First-principles data

Crystal, System, Functional, Remark, "Molecular E_ads, negative for exothermic adsorption [eV]"
a-TiO2 (4.1 OH/nm²), "HfI4 adsorbed, supercell area of 1.46 nm²", HSE06-D3(BJ)//r2SCAN+rVV10, not checked against measurements; one patch of a glass that a learned potential made, -2.77